First-principles data

r2SCAN predicts that Sc₃C (space group R3̄c) (at the lattice parameters of Sc₃O) has an average nearest-neighbour interatomic distance of 2.258 Å and an avg. NN distance at the C site (6 neighbors) of 2.258 Å.